Simulation summary

Compound & Space group & System & Functional & Remark & Result \\
\hline
CuAgSr2As2 & P-6m2 & neutral V(As) (next to 3 Cu), calculated in a cell of 24 atoms & DFT-PBEsol & doubtful & total magnetization of the cell 0.416 μ_B; largest local spin magnetic moment μ$_{spin}$ 0.015 μ_B \\
Sn$_3$PtS$_4$Se$_4$ & P3m1 & neutral missing Pt atom, 48-atom simulation cell & rVV10 & doubtful: the moment doesn't fit the electron count, so bands are partly filled on this k-mesh & total magnetization of the cell 1.045 μ_B; largest local spin magnetic moment μ$_{spin}$ 0.113 μ_B \\
ordered W$_{0.5}$Mo$_{0.5}$SeTe & P3m1 & Bi dopant on a Te site (site 2 of 4), 1/12 substitution & r2SCAN+D3(BJ) & doubtful & total magnetization of the cell 0.243 μ_B; largest local spin magnetic moment μ$_{spin}$ 0.036 μ_B \\
rhombohedral CdSnO$_3$ & - & Ag dopant on a Sn site, doped with 25% silver & DFT-r2SCAN & - & total magnetization of the cell 1 μ_B; largest local spin magnetic moment μ$_{spin}$ 0.301 μ_B \\
PdSiS$_3$ & C2/m & Bi dopant on a Pd site, 1/6 substitution & DFT-r2SCAN & doubtful & total magnetization of the cell 0.000 μ_B; largest local spin magnetic moment μ$_{spin}$ 0.000 μ_B \\
Mg$_4$AlNbO$_8$ & F$\bar{4}$3m & neutral missing Nb atom, 56-atom simulation cell & SCAN+rVV10 & - & total magnetization of the cell 5 μ_B; largest local spin magnetic moment μ$_{spin}$ 0.717 μ_B \\
ordered Mg$_{0.125}$Zn$_{0.875}$S$_{0.625}$Te$_{0.375}$ & Cm & Bi dopant on a S site (site 4 of 5), 1/10 substitution & DFT-PBEsol & doubtful & total magnetization of the cell 0.053 μ_B; largest local spin magnetic moment μ$_{spin}$ 0.010 μ_B \\
Cs$_2$LiTlCl$_6$ & Fm$\bar{3}$m & neutral missing Cs atom, 30-atom simulation cell & RS-DDH & doubtful & total magnetization of the cell 1 μ_B \\
Ba$_2$La$_2$CoTe$_2$O$_{12}$ & R$\bar{3}$ & neutral missing O atom (next to 1 Co and 1 Te), 38-atom simulation cell & DFT-PBEsol & - & total magnetization of the cell 6 μ_B; largest local spin magnetic moment μ$_{spin}$ 2.451 μ_B \\
Cd5HgSeTe5 & P3m1 & neutral Cd vacancy (site 5 of 5), 36-atom cell & DFT-PBEsol & doubtful & total magnetization of the cell 0.450 μ_B; largest local spin magnetic moment μ$_{spin}$ 0.077 μ_B \\
Ac2ZnMnO6 & C2/m & neutral F interstitial, 30-atom cell & optPBE-vdW & - & total magnetization of the cell 7.998 μ_B; largest local spin magnetic moment μ$_{spin}$ 2.645 μ_B \\
2H-CrS2 & P63/mmc & neutral S vacancy, 24-atom cell & r2SCAN+rVV10 & doubtful: the moment doesn't fit the electron count, so bands are partly filled on this k-mesh & total magnetization of the cell 4.125 μ_B; largest local spin magnetic moment μ$_{spin}$ 1.765 μ_B \\
CrAuSe$_4$ & P2/m & neutral missing Au atom, 24-atom simulation cell & BEEF-vdW & doubtful & total magnetization of the cell 0.000 μ_B; largest local spin magnetic moment μ$_{spin}$ 2.961 μ_B \\
V$_2$O$_5$ & Cc & neutral missing O atom (site 4 of 5), 28-atom simulation cell & SCAN+rVV10 & - & total magnetization of the cell 2 μ_B; largest local spin magnetic moment μ$_{spin}$ 0.773 μ_B \\
ordered Mg$_{0.5}$Cd$_{0.5}$O & I$\bar{4}$2d & neutral missing Mg atom, 32-atom simulation cell & r2SCAN-L & - & total magnetization of the cell 2 μ_B; largest local spin magnetic moment μ$_{spin}$ 0.394 μ_B \\
ScAl2B3N6 & Cm & neutral B vacancy (site 2 of 3), 36-atom cell & DFT-PBEsol & - & total magnetization of the cell 1 μ_B; largest local spin magnetic moment μ$_{spin}$ 0.342 μ_B \\